Computed values

Calculations on antiperovskite Mn3AgN (space group Pm-3m) with MACE-MPA-0 (machine-learned potential) (remark: not the ground state) yield a formation energy of -0.12 eV per atom.
With rev-vdW-DF2, we obtain for Mg₅Zr₃ (space group I4/mmm) a formation energy of 0.09 eV per atom.
Calculations on ordered In₀.₄Al₀.₆P (space group I-4m2) with GGA-PBEsol yield a formation energy of -0.41 eV per atom.
Calculations on Ga₃MoZn₃ (space group R-3m) with r²SCAN yield a formation energy of -0.06 eV per atom.
Calculations on InO₃Si (space group P-31m) with GGA-PBEsol yield a formation energy of -2.01 eV per atom.
Calculations on Rh5Sn (space group Cmmm) with SCAN+rVV10 (remark: doubtful: it includes the strain energy of another functional's geometry) yield a formation energy of -0.14 eV per atom.
Calculations on ordered Cd₀.₂Hg₀.₈S₀.₄Se₀.₆ (space group Imm2) with GGA-PBEsol yield a formation energy of -0.27 eV per atom.
Calculations on ordered CdS₀.₂₅Te₀.₇₅ (space group R3m) with r2SCAN+SOC (remark: doubtful: it includes the strain energy of another functional's geometry) yield a formation energy of -0.59 eV per atom.
With rev-vdW-DF2, we obtain for ordered Ba₀.₈Ca₀.₂Te (space group R-3m) (remark: doubtful: it includes the strain energy of another functional's geometry) a formation energy of -1.80 eV per atom.
With r2SCAN+D3(BJ), we obtain for Ba₂PbS₃ (space group P-3m1) a formation energy of -1.90 eV per atom.
With vdW-DF3-opt1, we obtain for IrRbS₂ (space group R-3m) a formation energy of -0.86 eV per atom.
With r²SCAN, we obtain for Ga₂Ir (space group Fm-3m) a formation energy of -0.43 eV per atom.